[SCAN+rVV10] CsAgS3 (110) surface (C2/c), 10.3 Å film (remark: doubtful: a label or description may not fit the structure that was computed): electron affinity = 3.12 eV
[LDA] BiSb2GaSe6, sheet: electron affinity = 4.89 eV
[r2SCAN] ordered Ga0.25Al0.75P0.5As0.5 (11-20) surface (P3m1), 3.9 Å film: electron affinity = 3.64 eV
[r2SCAN] KCuCl2, (11-20) film, about 10 Å thick (on the ordered crystal's own axes), with Rb for the outermost K: electron affinity = 1.77 eV
[LDA] GeSc2Te4 (I-4m2), (100) surface, 5.9 Å film: electron affinity = 4.52 eV
[PBEsol] scheelite-type lutetium orthovanadate (101) surface, 13.5 Å film: electron affinity = 3.38 eV
[HSE06] barium hexafluorotitanate, (11-20) film, about 7 Å thick, with Cl for the outermost F: electron affinity = 4.80 eV
[LDA] CaGa2SiN4 (100) surface (I-42m), 12.3 Å film: electron affinity = 5.15 eV
[r2SCAN] La3AuS6 (110) surface (P-1), 10.7 Å film (remark: doubtful: the cells may differ in a second way, such as a distortion that only some of them made, so their differences needn't come from the stated change): electron affinity = 4.55 eV
[HSE06] copper germanium sulfide (100) surface (Imm2), 5.6 Å film: electron affinity = 5.03 eV
[optPBE-vdW] Ga2SSe2 (Cm), (010) surface, 11.3 Å film: electron affinity = 4.36 eV
[HSEsol] PdSeICl (P-1), sheet, 2 layers (remark: doubtful: the cells may differ in a second way, such as a distortion that only some of them made, so their differences needn't come from the stated change): electron affinity = 4.62 eV
[PBEsol] Sr2CuGaO3S (100) surface (P4/nmm), 9.6 Å film: electron affinity = 3.11 eV
[LDA] La4CoCl5 (100) surface (C2/m), 16.0 Å film: electron affinity = 2.80 eV
[PBEsol] barium orthogermanate (001) surface (I4/mmm), 19.4 Å film: electron affinity = 0.91 eV
[r2SCAN+rVV10] Na4TlI5 (001) surface (Immm), 11.5 Å film: electron affinity = 1.92 eV
[PBEsol] SrHN (100) surface (I4mm), 9.4 Å film: electron affinity = 1.57 eV
[HSE06] Sn2TeSe6, neutral antisite Te on the Sn sublattice in a sheet, 27-atom cell: electron affinity = 4.82 eV
[HISS] PbBiO2F (010) surface (P2_1/m), 7.7 Å film: electron affinity = 1.58 eV
[PBEsol] MgHg3SeTe3 (R3m), (11-20) surface, 9.1 Å film: electron affinity = 4.30 eV
[MS-PBEl] CaAg2SiSe4 (100) surface (I222), 3.5 Å film: electron affinity = 3.37 eV
[LDA] ordered Mg0.25Cd0.25Zn0.5Te (11-20) surface (P3m1), 4.4 Å film: electron affinity = 3.07 eV
[PBEsol] ordered InSe0.5S0.5 (110) surface (Pmn2_1), 11.4 Å film: electron affinity = 4.77 eV
[HSE06] Ba2SrSeO6 (110) surface (Fm-3m), 5.9 Å film: electron affinity = 2.27 eV